With r2SCAN meta-GGA, we obtain for an H atom (of a hydroxyl; nearest O at 0.970 and 1.94 Å; its O has In at 2.18 Å (which has 5 O), In at 2.21 Å (5 O)) at interstitial H (charge -1; as a hydroxyl; nearest metals Ga at 2.3 Å, In at 2.5 Å, In at 2.5 Å, In at 2.8 Å and Ga at 3.1 Å) in indium gallium oxide (amorphous, 1 In per 2 Ga) (remark: such values missed their lab check, which had only other elements; a learned potential made the glass; metals trap two of the electrons, and in HSE06 such forms are almost never as stable as charge +1; includes a lasting rearrangement of the glass) a quadrupole coupling C_Q of ²H of 0.274 MHz and a field-gradient asymmetry η of 0.11.